First-principles data

- PbPtO3 (Cmcm), on the lattice of BaPtO3: GLLB-SC calculated lowest direct band-gap energy E_dir 0.837 eV
- Pb3HgTe4 (No. 215): HSE06 (remark: doubtful: the gap is so narrow that the bands may be crossed or inverted) calculated lowest direct band-gap energy E_dir 1.328 eV
- MgZn2Cl6 (No. 12): vdW-DF-cx calculated lowest direct band-gap energy E_dir 4.473 eV
- ordered Si0.5Ge0.4Sn0.1 (No. 44), uniaxial strain ∥ [001]: +2.4%, transverse dimensions constant: PBEsol (remark: doubtful: the gap is so narrow that the bands may be crossed or inverted) calculated lowest direct band-gap energy E_dir 0.061 eV
- Cu2CdSiS2Se2 (No. 5), +1.5% [100]/[010] shear strain: LDA calculated lowest direct band-gap energy E_dir 0.550 eV
- chalcopyrite silver aluminum selenide, uniaxial strain ∥ [001]: +1%, transverse dimensions constant: WC calculated lowest direct band-gap energy E_dir 1.005 eV [experimental value: unstrained AgAlSe2 (chalcopyrite, I-42d): band gap 2.55 eV]
- TlC4O2F2 (No. 2): HSE06 calculated lowest direct band-gap energy E_dir 4.140 eV
- Rb2CdGeTe4 (No. 121): r2SCAN calculated lowest direct band-gap energy E_dir 1.146 eV